| formula | symmetry | functional | net moment [μB/atom] |
|---|---|---|---|
| Ba2NiF6 | I4/mmm | DFT (r2SCAN) | 0.00 |
| Ga1 Mo1 O3 | No. 148 | r2SCAN+U+rVV10 | 0.00 |
| Au1 P1 Si1 | No. 160 | DFT (r2SCAN) | 0.00 |
| Fe1 Lu1 Ni4 | No. 187 | DFT (r2SCAN) | 0.74 |